Calculated properties

[r2SCAN] IrSn₂ in Cmce: ⟨ε2^inter⟩ (800–2500 nm) = 27
[r2SCAN+rVV10] BiAs3 in Pmm2: ⟨ε2^inter⟩ (800–2500 nm) = 53
[r2SCAN] Zr₂Ni₃ in Fdd2: ⟨ε2^inter⟩ (800–2500 nm) = 47
[r2SCAN] LaAu₂Ge₂ in I4/mmm: ⟨ε2^inter⟩ (800–2500 nm) = 25
[r2SCAN] ZrIr₂Si₂ in P4/nmm: ⟨ε2^inter⟩ (800–2500 nm) = 24
[r2SCAN] Pd₁₂Ag₃Al in P4/mmm: ⟨ε2^inter⟩ (800–2500 nm) = 36
[r2SCAN+rVV10] tantalum ditelluride in R3̄m: ⟨ε2^inter⟩ (800–2500 nm) = 11
[r2SCAN] Hf₂MnFe in P4/mmm: ⟨ε2^inter⟩ (800–2500 nm) = 22
[r2SCAN] V₈Os in I4/mmm: ⟨ε2^inter⟩ (800–2500 nm) = 27
[r2SCAN+rVV10] La₄SnAs₂S in P2/m: ⟨ε2^inter⟩ (800–2500 nm) = 15
[r2SCAN] HoCuSb2 in P4/nmm: ⟨ε2^inter⟩ (800–2500 nm) = 17
[r2SCAN] Ta₃NiC in Cmcm: ⟨ε2^inter⟩ (800–2500 nm) = 36
[r2SCAN] Ti₄Rh₃Zn in P4/mmm: ⟨ε2^inter⟩ (800–2500 nm) = 39
[r2SCAN+rVV10] NbNiTe₅ in Cmcm: ⟨ε2^inter⟩ (800–2500 nm) = 26
[r2SCAN] MgZr₆Sb₂ in P6̄2m: ⟨ε2^inter⟩ (800–2500 nm) = 30
[r2SCAN+rVV10] La₂PdAgSb₄ in P4̄m2: ⟨ε2^inter⟩ (800–2500 nm) = 25
[r2SCAN] Sc₃OsO in Cmcm: ⟨ε2^inter⟩ (800–2500 nm) = 23
[r2SCAN] LaMgCuGa in F4̄3m: ⟨ε2^inter⟩ (800–2500 nm) = 21
[r2SCAN] Mg₅GaSn in P4/mmm: ⟨ε2^inter⟩ (800–2500 nm) = 24
[r2SCAN] MoRu₇ in P6̄m2: ⟨ε2^inter⟩ (800–2500 nm) = 63
[r2SCAN+rVV10] Y₂Se in P3̄m1: ⟨ε2^inter⟩ (800–2500 nm) = 21
[r2SCAN] HfTiN in Pmn2₁: ⟨ε2^inter⟩ (800–2500 nm) = 25
[r2SCAN] Pd₈SnGe₂ in Immm: ⟨ε2^inter⟩ (800–2500 nm) = 40
[r2SCAN] full-Heusler Co₂FeSn: ⟨ε2^inter⟩ (800–2500 nm) = 6.6
[r2SCAN] Ca₂PtSn₃ in Fmmm: ⟨ε2^inter⟩ (800–2500 nm) = 20
[r2SCAN] TiNiRhIn in I4̄m2: ⟨ε2^inter⟩ (800–2500 nm) = 30
[r2SCAN] CuAmOTe in P4/nmm: ⟨ε2^inter⟩ (800–2500 nm) = 7.6
[r2SCAN+rVV10] HfZr3Bi4 in Pmmn: ⟨ε2^inter⟩ (800–2500 nm) = 18
[r2SCAN] Sc₈CoZn₃ in P6₃mc: ⟨ε2^inter⟩ (800–2500 nm) = 30
[r2SCAN] BaPd3AsP in Cmcm: ⟨ε2^inter⟩ (800–2500 nm) = 19
[r2SCAN+rVV10] Ca₂As in Fm3̄m: ⟨ε2^inter⟩ (800–2500 nm) = 0.65
[r2SCAN] Zr₂Rh₂Sn in P4/mbm: ⟨ε2^inter⟩ (800–2500 nm) = 48